r2SCAN+rVV10 shifted to the HSE06 gap run on orthorhombic C4N4S4Cl2 (Pbca) finished: long-wavelength index of refraction = 2.39, high-frequency dielectric constant ε_∞ = 5.69, real refractive index (589 nm) = 3.67, long-wavelength Δn = 0.575, birefringence Δn at 589 nm = 1.508, energy at which direct absorption first reaches 1 per micrometre = 1.78 eV
r2SCAN shifted to the HSE06 gap run on cubic BaSrCaMoO6 (F-43m) finished: long-wavelength index of refraction = 2.12, high-frequency dielectric constant ε_∞ = 4.50, real refractive index (589 nm) = 2.20, Abbe number = 18, energy at which direct absorption first reaches 1 per micrometre = 3.83 eV, calculated optical absorption onset relative to E_g = 0.39 eV
r2SCAN+rVV10 shifted to the HSE06 gap run on monoclinic potassium thallium mercury bromide (K2Tl2HgBr6) (C2/m) finished: long-wavelength index of refraction = 1.99, high-frequency dielectric constant ε_∞ = 3.94, real refractive index (589 nm) = 2.09, long-wavelength Δn = 0.094, birefringence Δn at 589 nm = 0.153, Abbe number = 10
r2SCAN+rVV10 shifted to the HSE06 gap run on monoclinic C10H6F4O4 (P2_1/c) finished: long-wavelength index of refraction = 1.69, high-frequency dielectric constant ε_∞ = 2.86, real refractive index (589 nm) = 1.74, long-wavelength Δn = 0.136, birefringence Δn at 589 nm = 0.151, Abbe number = 20
r2SCAN shifted to the HSE06 gap run on tetragonal CALYO (I4mm) finished: long-wavelength index of refraction = 1.89, high-frequency dielectric constant ε_∞ = 3.57, real refractive index (589 nm) = 1.92, long-wavelength Δn = 0.036, birefringence Δn at 589 nm = 0.036, Abbe number = 50 [observed: CaYAlO4 (I4/mmm): refractive index = 1.9077 (at 589 nm, middle principal value)]
r2SCAN+U+rVV10 shifted to the HSE06 gap run on RbCo2PdBr8 (P-1) finished: long-wavelength index of refraction = 2.37, high-frequency dielectric constant ε_∞ = 5.63, real refractive index (589 nm) = 2.43, long-wavelength Δn = 0.159, birefringence Δn at 589 nm = 0.452, energy at which direct absorption first reaches 1 per micrometre = 1.16 eV
r2SCAN+rVV10 shifted to the HSE06 gap run on monoclinic potassium strontium tantalum sulfide (KSrTaS4) (P2_1/m) finished: long-wavelength index of refraction = 2.15, high-frequency dielectric constant ε_∞ = 4.64, real refractive index (589 nm) = 2.26, long-wavelength Δn = 0.067, birefringence Δn at 589 nm = 0.080, Abbe number = 14
r2SCAN+U+rVV10 shifted to the HSE06 gap run on Fr2VBr6 (I4/mmm) finished: long-wavelength index of refraction = 2.08, high-frequency dielectric constant ε_∞ = 4.34, real refractive index (589 nm) = 2.86, long-wavelength Δn = 0.065, birefringence Δn at 589 nm = 0.186, energy at which direct absorption first reaches 1 per micrometre = 1.97 eV
r2SCAN+rVV10 shifted to the HSE06 gap run on rhombohedral RbAgB2Cl8 (R-3) finished: long-wavelength index of refraction = 1.75, high-frequency dielectric constant ε_∞ = 3.06, real refractive index (589 nm) = 1.77, long-wavelength Δn = 0.004, birefringence Δn at 589 nm = 0.004, Abbe number = 51
r2SCAN+rVV10 shifted to the HSE06 gap run on triclinic C32H28N10O4S2 (P-1) finished: long-wavelength index of refraction = 1.84, high-frequency dielectric constant ε_∞ = 3.37, real refractive index (589 nm) = 1.91, long-wavelength Δn = 0.288, birefringence Δn at 589 nm = 0.334, Abbe number = 14
r2SCAN+rVV10 shifted to the HSE06 gap run on orthorhombic cesium cadmium neptunium sulfide (CsCdNpS3) (Cmcm) finished: long-wavelength index of refraction = 2.20, high-frequency dielectric constant ε_∞ = 4.86, real refractive index (589 nm) = 2.34, long-wavelength Δn = 0.175, birefringence Δn at 589 nm = 0.256, energy at which direct absorption first reaches 1 per micrometre = 2.67 eV
r2SCAN shifted to the HSE06 gap run on Na3La2(BO3)3 (Amm2) finished: long-wavelength index of refraction = 1.71, high-frequency dielectric constant ε_∞ = 2.94, real refractive index (589 nm) = 1.73, long-wavelength Δn = 0.016, birefringence Δn at 589 nm = 0.016, Abbe number = 52
r2SCAN+rVV10 shifted to the HSE06 gap run on rhombohedral sodium cerium chloride (Na2CeCl6) (R-3) finished: long-wavelength index of refraction = 1.77, high-frequency dielectric constant ε_∞ = 3.13, real refractive index (589 nm) = 1.84, long-wavelength Δn = 0.044, birefringence Δn at 589 nm = 0.052, Abbe number = 14
r2SCAN+rVV10 shifted to the HSE06 gap run on triclinic CdV2O2F8 (P-1) finished: long-wavelength index of refraction = 1.74, high-frequency dielectric constant ε_∞ = 3.01, real refractive index (589 nm) = 1.77, long-wavelength Δn = 0.204, birefringence Δn at 589 nm = 0.216, Abbe number = 36
r2SCAN+U+rVV10 shifted to the HSE06 gap run on NiMn2O6 (C2/m) finished: long-wavelength index of refraction = 2.64, high-frequency dielectric constant ε_∞ = 6.94, real refractive index (589 nm) = 2.86, long-wavelength Δn = 0.576, birefringence Δn at 589 nm = 0.689, Abbe number = 8.2
r2SCAN+rVV10 shifted to the HSE06 gap run on cubic Tl6MgI2Br6 (Fm-3m) finished: long-wavelength index of refraction = 2.12, high-frequency dielectric constant ε_∞ = 4.48, real refractive index (589 nm) = 2.24, Abbe number = 12, energy at which direct absorption first reaches 1 per micrometre = 3.28 eV, calculated optical absorption onset relative to E_g = 0.13 eV
r2SCAN+rVV10 shifted to the HSE06 gap run on KLiIBr (P3m1) finished: long-wavelength index of refraction = 1.69, high-frequency dielectric constant ε_∞ = 2.85, real refractive index (589 nm) = 1.72, long-wavelength Δn = 0.016, birefringence Δn at 589 nm = 0.019, Abbe number = 31
r2SCAN shifted to the HSE06 gap run on trigonal Sr3ZnGe2O8 (P-3m1) finished: long-wavelength index of refraction = 1.81, high-frequency dielectric constant ε_∞ = 3.27, real refractive index (589 nm) = 1.83, long-wavelength Δn = 0.059, birefringence Δn at 589 nm = 0.061, Abbe number = 47
r2SCAN+rVV10 shifted to the HSE06 gap run on monoclinic copper manganese indium selenide (CuMnInSe3) (Cm) finished: long-wavelength index of refraction = 2.76, high-frequency dielectric constant ε_∞ = 7.60, real refractive index (589 nm) = 3.14, long-wavelength Δn = 0.084, birefringence Δn at 589 nm = 0.082, energy at which direct absorption first reaches 1 per micrometre = 1.45 eV
r2SCAN shifted to the HSE06 gap run on tetragonal zinc tetrafluoroberyllate (I-4) finished: long-wavelength index of refraction = 1.30, high-frequency dielectric constant ε_∞ = 1.69, real refractive index (589 nm) = 1.31, long-wavelength Δn = 0.004, birefringence Δn at 589 nm = 0.004, Abbe number = 100
r2SCAN+rVV10 shifted to the HSE06 gap run on trigonal rubidium gadolinium yttrium telluride (Rb2GdYTe4) (P-3m1) finished: long-wavelength index of refraction = 2.47, high-frequency dielectric constant ε_∞ = 6.12, real refractive index (589 nm) = 2.79, long-wavelength Δn = 0.139, birefringence Δn at 589 nm = 0.288, energy at which direct absorption first reaches 1 per micrometre = 2.49 eV
r2SCAN+rVV10 shifted to the HSE06 gap run on tetragonal rubidium mercury chromium bromide (Rb2Hg2CrBr4) (I4/mmm) finished: long-wavelength index of refraction = 2.20, high-frequency dielectric constant ε_∞ = 4.83, real refractive index (589 nm) = 2.88, long-wavelength Δn = 0.416, birefringence Δn at 589 nm = 1.588, energy at which direct absorption first reaches 1 per micrometre = 2.05 eV
r2SCAN shifted to the HSE06 gap run on cubic barium gadolinium neptunium oxide (Ba2GdNpO6) (Fm-3m) finished: long-wavelength index of refraction = 1.98, high-frequency dielectric constant ε_∞ = 3.93, real refractive index (589 nm) = 2.02, Abbe number = 35, energy at which direct absorption first reaches 1 per micrometre = 3.53 eV, calculated optical absorption onset relative to E_g = 0.48 eV
r2SCAN+rVV10 shifted to the HSE06 gap run on C6H10Cl2N2O (P-1) finished: long-wavelength index of refraction = 1.76, high-frequency dielectric constant ε_∞ = 3.08, real refractive index (589 nm) = 1.79, long-wavelength Δn = 0.260, birefringence Δn at 589 nm = 0.291, Abbe number = 28